Simulation summary

Q: What does r²SCAN give for NbPdPt in No. 47?
A: The unscreened plasma energy of free electrons is 6.06 eV, the least unscreened plasma energy over polarisations is 3.94 eV, the lowest plasmon is 11.62 eV, the sunlight absorbed by an opaque piece is 40 %, the daylight through a 10 nm film is 19 % and the width of hyperbolic range is 0.00 eV.

Task: estimate the r²SCAN result for Ca2Pt4Al3Si in No. 115.
Answer: unscreened plasma energy of free electrons 3.82 eV, least unscreened plasma energy over polarisations 2.75 eV, lowest plasmon 15.22 eV, plasmonic quality −ε1/ε2 at 633 nm 0.86, sunlight absorbed by an opaque piece 33 % and daylight through a 10 nm film 33 %

Task: estimate the r²SCAN result for BaTaO3 in Pm-3m.
Answer: unscreened plasma energy of free electrons 4.84 eV, lowest plasmon 2.04 eV, width of clear window above plasmon 0.06 eV, plasmonic quality −ε1/ε2 at 633 nm 1.7, sunlight absorbed by an opaque piece 39 % and daylight through a 10 nm film 85 %

Task: estimate the r²SCAN result for PdCu2Zn in No. 123.
Answer: unscreened plasma energy of free electrons 6.47 eV, least unscreened plasma energy over polarisations 4.95 eV, plasmonic quality −ε1/ε2 at 633 nm 0.79, sunlight absorbed by an opaque piece 31 %, daylight through a 10 nm film 26 % and width of hyperbolic range 0.00 eV

Q: What does r²SCAN give for SrZn2InGe in No. 107?
A: The unscreened plasma energy of free electrons is 4.72 eV, the least unscreened plasma energy over polarisations is 2.97 eV, the lowest plasmon is 12.29 eV, the sunlight absorbed by an opaque piece is 44 %, the daylight through a 10 nm film is 20 % and the width of hyperbolic range is 0.49 eV.

Q: What does r²SCAN give for Nb5S2 in C2/c?
A: The unscreened plasma energy of free electrons is 2.99 eV, the least unscreened plasma energy over polarisations is 2.12 eV, the lowest plasmon is 21.84 eV, the sunlight absorbed by an opaque piece is 39 %, the daylight through a 10 nm film is 16 % and the width of hyperbolic range is 0.00 eV.

Task: estimate the r²SCAN result for Hf6WZn5 in Cmmm.
Answer: unscreened plasma energy of free electrons 2.59 eV, least unscreened plasma energy over polarisations 2.10 eV, lowest plasmon 16.73 eV, sunlight absorbed by an opaque piece 47 %, daylight through a 10 nm film 19 % and width of hyperbolic range 0.00 eV

Task: estimate the r²SCAN result for Pd8Bi in I4/mmm.
Answer: unscreened plasma energy of free electrons 4.55 eV, least unscreened plasma energy over polarisations 4.49 eV, plasmonic quality −ε1/ε2 at 633 nm 0.65, sunlight absorbed by an opaque piece 31 %, daylight through a 10 nm film 23 % and width of hyperbolic range 0.00 eV